{"compound": "Cmcm ScSi(010) on Pnnm InS(100)", "method": "r2SCAN+rVV10", "remark": "this method failed a lab check: work of separation", "ideal work of separation [J m-2]": 1.61}
{"compound": "ZnSnAs2(110)/AlInAs2(100) [zincblende (110)] interface", "method": "r2SCAN+rVV10", "work of separation W_sep [J m-2]": 1.70, "shortest interatomic distance across the interface [angstrom]": 2.43, "potential step due to the interface dipole [eV]": 0.00}
{"compound": "Fm-3m ZrO2(110) on Pnnm RuP2(010)", "method": "r2SCAN+rVV10", "ideal work of separation [J m-2]": 1.18, "shortest interatomic distance across the interface [angstrom]": 1.60, "interfacial dipole shift [eV]": -2.38}
{"compound": "Bi2Se3(0001)/hexagonal CdSe(10-10) interface", "method": "r2SCAN+rVV10", "ideal work of separation [J m-2]": 0.34, "shortest interatomic distance across the interface [angstrom]": 2.95, "interfacial dipole shift [eV]": -0.51}
{"compound": "Mo(110)/Si2N2O(010)", "method": "r2SCAN+rVV10", "remark": "this method failed its lab check", "ideal work of separation [J m-2]": 2.79, "effective work of adhesion min(W_sep, 2γ_metal) [J m-2]": 2.79, "Young's contact angle [degrees]": 100}
{"compound": "cubic CdSe(110)/Mg2GeO4(110) interface", "method": "r2SCAN+rVV10", "ideal work of separation [J m-2]": 1.32, "shortest interatomic distance across the interface [angstrom]": 2.13, "interfacial dipole shift [eV]": -0.67}
{"compound": "P21/m Nb2Se3(10-1) on Cmcm MgTi2O5(110)", "method": "r2SCAN+rVV10", "remark": "this method failed a lab check: work of separation", "ideal work of separation [J m-2]": 0.52}
{"compound": "P63/mmc Ti3AlC2(0001) on P-4m2 HgCdTe2(100) [zincblende (110)]", "method": "r2SCAN+rVV10", "remark": "this method failed a lab check: work of separation", "ideal work of separation [J m-2]": 2.61}
{"compound": "BeTe(110)/Si(110) interface, fit 3", "method": "r2SCAN+rVV10", "work of separation W_sep [J m-2]": 1.31, "shortest interatomic distance across the interface [angstrom]": 2.23, "potential step due to the interface dipole [eV]": -0.57}
{"compound": "ZrSiO4(100)/InAs(110) interface", "method": "r2SCAN+rVV10", "ideal work of separation [J m-2]": 0.88, "shortest interatomic distance across the interface [angstrom]": 2.19, "interfacial dipole shift [eV]": 0.15}
{"compound": "hexagonal CdS(11-20)/TbN(100) interface", "method": "r2SCAN+rVV10", "ideal work of separation [J m-2]": 0.78, "shortest interatomic distance across the interface [angstrom]": 2.40, "interfacial dipole shift [eV]": 1.84}
{"compound": "P42/m PdS(101) on R3m RbIO3(11-20)", "method": "r2SCAN+rVV10", "ideal work of separation [J m-2]": 0.74, "shortest interatomic distance across the interface [angstrom]": 2.21, "interfacial dipole shift [eV]": 1.14}
{"compound": "P-6m2 MoC(10-10) on R-3m CaCN2(01-12)", "method": "r2SCAN+rVV10", "remark": "this method failed a lab check: work of separation", "ideal work of separation [J m-2]": 0.85}
{"compound": "Rh(111)/rutile-structured GeO2(100)", "method": "r2SCAN+rVV10", "remark": "this method failed a lab check: a work of adhesion's change between two substrates", "ideal work of separation [J m-2]": 1.10, "effective work of adhesion min(W_sep, 2γ_metal) [J m-2]": 1.10, "Young's contact angle [degrees]": 126}
{"compound": "Pm-3n V3Sb(110) on F-43m SiGe(110)", "method": "r2SCAN+rVV10", "remark": "this method failed a lab check: work of separation", "ideal work of separation [J m-2]": 4.81}
{"compound": "CdZnTe2(100) [zincblende (110)]/InAs(110) interface", "method": "r2SCAN+rVV10", "work of separation W_sep [J m-2]": 1.07, "shortest interatomic distance across the interface [angstrom]": 2.58, "potential step due to the interface dipole [eV]": 0.05}
{"compound": "YNiSb(110)/KNdTe2(10-14) interface", "method": "r2SCAN+rVV10", "ideal work of separation [J m-2]": 0.90, "shortest interatomic distance across the interface [angstrom]": 2.65, "interfacial dipole shift [eV]": -0.05}
{"compound": "Ti5Se4(100)/PbS(110) interface", "method": "r2SCAN+rVV10", "remark": "this method failed a lab check: work of separation", "ideal work of separation [J m-2]": 0.53}
{"compound": "TiGe2(001)/TaSi2(0001) interface", "method": "r2SCAN+rVV10", "ideal work of separation [J m-2]": 4.33, "shortest interatomic distance across the interface [angstrom]": 2.57, "junction contact potential [eV]": -0.20}
{"compound": "Ho2O2Se(01-11)/MgTe2O5(010) interface", "method": "r2SCAN+rVV10", "ideal work of separation [J m-2]": 0.95, "shortest interatomic distance across the interface [angstrom]": 1.94, "interfacial dipole shift [eV]": 0.01}
{"compound": "CaNb2O6(010)/Cu3VS4(110) interface", "method": "r2SCAN+rVV10", "ideal work of separation [J m-2]": 0.81, "shortest interatomic distance across the interface [angstrom]": 1.91, "interfacial dipole shift [eV]": 0.50}
{"compound": "TiAl3(001)/PbS(100) interface", "method": "r2SCAN+rVV10", "remark": "this method failed a lab check: work of separation", "ideal work of separation [J m-2]": 1.84}
{"compound": "Sb2Te(0001)/CuCl(110) interface", "method": "r2SCAN+rVV10", "remark": "this method failed a lab check: work of separation", "ideal work of separation [J m-2]": 0.28}
{"compound": "Fm-3m Ir(110) on Fd-3m La2Hf2O7(110)", "method": "r2SCAN+rVV10", "remark": "this method failed a lab check: work of separation", "ideal work of separation [J m-2]": 1.49}
{"compound": "hexagonal La(0001)/WN(0001) interface", "method": "r2SCAN+rVV10", "ideal work of separation [J m-2]": 4.93, "shortest interatomic distance across the interface [angstrom]": 2.30, "junction contact potential [eV]": -3.75}
{"compound": "MoP2(010)/BaCu4S3(010) interface", "method": "r2SCAN+rVV10", "remark": "this method failed a lab check: work of separation", "ideal work of separation [J m-2]": 0.63}
{"compound": "ZrS3(001)/cubic ZrO2(110) interface", "method": "r2SCAN+rVV10", "ideal work of separation [J m-2]": 0.60, "shortest interatomic distance across the interface [angstrom]": 2.93, "interfacial dipole shift [eV]": -0.56}
{"compound": "Pnma P2O5(100) on F-43m ZnSe(110)", "method": "r2SCAN+rVV10", "ideal work of separation [J m-2]": 0.18, "shortest interatomic distance across the interface [angstrom]": 2.28, "interfacial dipole shift [eV]": -0.23}
{"compound": "PdS2(001)/Ba2OTe(001) interface", "method": "r2SCAN+rVV10", "ideal work of separation [J m-2]": 0.41, "shortest interatomic distance across the interface [angstrom]": 3.32, "interfacial dipole shift [eV]": 0.74}
{"compound": "LaTaO4(100)/CuGaSe2(110) interface", "method": "r2SCAN+rVV10", "ideal work of separation [J m-2]": 0.78, "shortest interatomic distance across the interface [angstrom]": 1.92, "interfacial dipole shift [eV]": -1.61}
{"compound": "fcc Co(111)/PtTe(0001) interface", "method": "r2SCAN+rVV10", "ideal work of separation [J m-2]": 1.84, "shortest interatomic distance across the interface [angstrom]": 2.41, "junction contact potential [eV]": 0.12}
{"compound": "Pm-3m LaAlO3(100) on P-43m Cu3NbS4(100)", "method": "r2SCAN+rVV10", "ideal work of separation [J m-2]": 1.21, "shortest interatomic distance across the interface [angstrom]": 2.03, "interfacial dipole shift [eV]": -1.88}